Computed values

Mg$_2$TaN$_3$ (space group Cmc2$_1$); DFT-r2SCAN; algebraically smallest principal piezoelectric strain constant under a polar-axis field -11.1 pC/N; maximum thickness-shear electromechanical coupling coefficient k² 21.8 %; max. clamped-film piezoelectric constant e31,f 1.74 C/m²; highest thin-film figure of merit for energy harvesting (e31,f²/ε) 27.5 GPa
In$_4$C$_3$ (space group R-3m); DFT-r2SCAN; mean atomic volume 17.0 Å^3/atom
Na$_2$TiNbSi$_2$O$_8$(PO$_4$) (space group Cc), (010) surface; DFT-r2SCAN; surface energy per unit area 1.32 J/m2
Ag$_2$InGaS$_4$ (space group I-4); HSE06+D3; mean atomic volume 22.3 Å^3/atom
SrAlGeF (0001) surface (space group P3m1); DFT-r2SCAN; surface energy per unit area 0.50 J/m2
Cu$_3$In$_3$O$_8$ (space group P2$_1$/c); r²SCAN+rVV10; ρ 6.57 g/cc; energy above the lowest-energy combination of other phases 35 meV atom⁻¹; E$_{coh}$ 4.42 eV atom⁻¹
La$_3$AlS$_6$ (110) surface (space group Cmc2$_1$); r²SCAN+rVV10; surface energy per unit area 0.70 J/m2
Rb$_3$Tl$_3$Bi$_2$ (010) surface (space group Cmcm); DFT-r2SCAN; surface energy per unit area 0.14 J/m2
Ta$_6$Zn$_7$ (space group R-3m); linear response in r²SCAN; r2SCAN electron-phonon coupling strength 0.27
CrSI (space group Pmmn); r²SCAN+rVV10; mean atomic volume 25.6 Å^3/atom
LiSr$_4$CuO$_4$(CO$_3$)$_2$ (space group I-42m); r²SCAN+rVV10; elastic shear modulus 37 GPa; E 98 GPa
ZrTiN$_2$ (space group R-3m), gap: HSE06; an index that was given by hand (remark: with an index that was given by hand); two-pitch best-focus delta of the mask 13.6 nm; thickness giving an optical density (OD) of 3 at a wavelength of 193 nm 58 nm; photomask dense-line image contrast 98.8 %; film refractive index at 193 nm 3.60; 193 nm k value of the film 1.68
Y$_4$GaS$_3$ (space group I4/mmm); DFT-r2SCAN; electron–phonon coupling constant times mean square phonon energy (r2SCAN, including any spin–orbit correction) 107 meV²; α²F-weighted log-average phonon energy from r2SCAN, including any correction for SOC 20.0 meV
RuTa$_2$O$_7$F (space group Cmmm); DFT-r2SCAN; calculated E$_{gap}$ 0.50 eV
As$_3$Se$_2$ (space group R-3m); r²SCAN+D4; elastic shear modulus 17 GPa; E 43 GPa
CaNi5 (space group P6/mmm); DFT-r2SCAN; formation energy per atom -0.08 eV atom⁻¹
CdGaSbS (space group Pmn21), (100) surface; DFT-r2SCAN; surface energy per unit area 0.40 J/m2
CuZn$_2$InSe$_4$ (space group I-42m); r²SCAN+rVV10; ρ 5.56 g/cc; energy above the lowest-energy combination of other phases 5 meV atom⁻¹; E$_{coh}$ 3.28 eV atom⁻¹
InGa2N3 (space group Cmc21); DFT-HSE06; calculated E$_{gap}$ 2.19 eV
NdTmTe$_3$ (space group Pnma); r²SCAN+rVV10; κ$_{ph}$,a (300 K, r2SCAN BTE) 1.00 W/m-K; lattice thermal cond. κ$_{latt}$ ∥ b (T = 300 K, r2SCAN, Boltzmann eq.) 1.35 W/m-K; κ$_{ph}$ ∥ c (300 K, BTE, r2SCAN) 1.03 W/m-K; phonon mean free path at 50% cumulative lattice thermal conductivity at room temperature (BTE, r2SCAN) 11.2 nm; isotope-pure κ$_{ph}$ at room temperature, averaged over directions (BTE, r2SCAN) 1.13 W/m-K; proportion of heat-carrying phonon scattering due to four-phonon interactions in an r2SCAN BTE calculation at room temperature 5.3 %
CuHg2AlSe4 (space group I-4); r²SCAN+rVV10; ρ 6.75 g/cc; energy above the lowest-energy combination of other phases 7 meV atom⁻¹; E$_{coh}$ 3.01 eV atom⁻¹
HfZrIr$_2$ (space group Cmcm); DFT-r2SCAN; mean atomic volume 18.1 Å^3/atom
PtPb2 (space group Fm-3m); the bands' velocities (r²SCAN, with PBEsol's spin-orbit correction); intraband plasma energy at the r2SCAN level 5.62 eV
Hf$_2$Zn (space group I4/mmm); DFT-r2SCAN; clean-limit coherence length (r2SCAN) 752 nm; London magnetic penetration depth of the defect-free crystal from r2SCAN 55 nm; r2SCAN-calculated λ × mean-squared phonon energy 89 meV²; logarithmic average phonon frequency ω$_{log}$ in r2SCAN 11.6 meV